Computed values

formula & case & theory & remark & result \\
\hline
otherwise H-covered Si(001)-2×1 & band of the wag of GeH2 bonded to two Si (mixed with the twist of GeH2 bonded to two Si; one mode per cell) at the reacting site before the step Cl* + H* → HCl(g) (with both atoms from the first of two neighbouring top atoms that aren't dimerised (SiH-Cl and GeH-H); each site atom also has an outer H), 2.4 nm² cell & DFT-PBEsol & not checked against measurements; rough, from few k-points & infrared band strength per cell, summed over the two in-plane axes 420 km/mol \\
amorphous SiO$_2$ with 4.1 OH/nm² & band of the antisymmetric C-H stretch of CH3 bonded to N (the higher in wavenumber of 2 such; 4 modes per cell) at the reacting site before the step O-H* + O-Hf(C5H5)(NMe2)2* → (O)2Hf(C5H5)(NMe2)* + HNMe2 (earlier: HfCp(NMe2)3 binds at O-H and loses NMe2 as HNMe2), in-plane cell area of 1.5 nm² & rev-vdW-DF2 & not checked against measurements; one small patch, and a learned potential made the glass & IR band intensity per simulation cell (electric field along the surface normal) 17 km/mol \\